Simulation summary

r2SCAN+SOC predicts that CsLi$_{2}$LaI$_{6}$ [No. 148] has a spin splitting of the valence band of 0.00 meV, a linear-in-k valence-band spin-splitting parameter of 0.00 eV Å, a conduction-band spin splitting of 0.00 meV and a conduction-band spin-splitting constant α of 0.00 eV Å.
r2SCAN+SOC predicts that KTaS5 [P21/c] has a spin splitting of the valence band of 0.00 meV, a linear-in-k valence-band spin-splitting parameter of 0.00 eV Å, a conduction-band spin splitting of 0.00 meV and a conduction-band spin-splitting constant α of 0.00 eV Å.
r2SCAN+SOC predicts that Cd5GeBr12 [C2/m] has a spin splitting of the valence band of 0.00 meV, a linear-in-k valence-band spin-splitting parameter of 0.00 eV Å, a conduction-band spin splitting of 0.00 meV and a conduction-band spin-splitting constant α of 0.00 eV Å.
r2SCAN+SOC gives celestine (SrSO$_{4}$) [No. 62] a spin splitting of the valence band of 0.00 meV, a linear-in-k valence-band spin-splitting parameter of 0.00 eV Å, a conduction-band spin splitting of 0.00 meV and a conduction-band spin-splitting constant α of 0.00 eV Å.
r2SCAN+SOC predicts that Na2LiPS4 [I-42m] has a spin splitting of the valence band of 0.00 meV and a conduction-band spin splitting of 0.00 meV.
r2SCAN+SOC gives C$_{10}$H$_{8}$N$_{4}$S [No. 154] a spin splitting of the valence band of 0.00 meV and a conduction-band spin splitting of 0.00 meV.
r2SCAN+SOC gives Li$_{2}$AuNpO$_{6}$ [No. 12] a spin splitting of the valence band of 0.00 meV, a linear-in-k valence-band spin-splitting parameter of 0.00 eV Å, a conduction-band spin splitting of 0.00 meV and a conduction-band spin-splitting constant α of 0.00 eV Å.
r2SCAN+SOC predicts that AcOAt [No. 129] has a spin splitting of the valence band of 0.00 meV, a linear-in-k valence-band spin-splitting parameter of 0.00 eV Å, a conduction-band spin splitting of 0.00 meV and a conduction-band spin-splitting constant α of 0.00 eV Å.
r2SCAN+SOC gives RbCaAs [No. 129] a spin splitting of the valence band of 0.00 meV, a linear-in-k valence-band spin-splitting parameter of 0.00 eV Å, a conduction-band spin splitting of 0.00 meV and a conduction-band spin-splitting constant α of 0.00 eV Å.
r2SCAN+SOC predicts that CaCu$_{2}$F$_{8}$ [No. 97] has a spin splitting of the valence band of 1 meV and a conduction-band spin splitting of 0.00 meV.
r2SCAN+SOC gives C$_{14}$H$_{15}$ClN$_{4}$O [No. 2] a spin splitting of the valence band of 0.00 meV, a linear-in-k valence-band spin-splitting parameter of 0.00 eV Å, a conduction-band spin splitting of 0.00 meV and a conduction-band spin-splitting constant α of 0.00 eV Å.
r2SCAN+SOC gives BaSi(BO3)2 [R-3] a spin splitting of the valence band of 0.00 meV, a linear-in-k valence-band spin-splitting parameter of 0.00 eV Å, a conduction-band spin splitting of 0.00 meV and a conduction-band spin-splitting constant α of 0.00 eV Å.
r2SCAN+SOC predicts that Na$_{2}$BeB$_{2}$O$_{5}$ [No. 15] has a spin splitting of the valence band of 0.00 meV, a linear-in-k valence-band spin-splitting parameter of 0.00 eV Å, a conduction-band spin splitting of 0.00 meV and a conduction-band spin-splitting constant α of 0.00 eV Å.
r2SCAN+SOC predicts that Rb$_{6}$MgO$_{4}$ [No. 186] has a spin splitting of the valence band of 0.00 meV and a conduction-band spin splitting of 0.00 meV.
r2SCAN+SOC gives KSr$_{4}$(BO$_{3}$)$_{3}$ [No. 40] a spin splitting of the valence band of 0.00 meV and a conduction-band spin splitting of 0.00 meV.
r2SCAN+SOC predicts that NaAgMoO$_{4}$ [No. 62] has a spin splitting of the valence band of 0.00 meV, a linear-in-k valence-band spin-splitting parameter of 0.00 eV Å, a conduction-band spin splitting of 0.00 meV and a conduction-band spin-splitting constant α of 0.00 eV Å.